Computed values

When Zr₂Pr₂O₅S₂ [I4/mmm] (under 7.5 GPa pressure) is calculated with DFT-HSE06, the calculated band gap is 2.82 eV.
We ran optB86b-vdW on Hf3S4Te2 [C2/m] and found that its density of states within about 0.2 eV of the Fermi level is 0.147 states/eV per atom.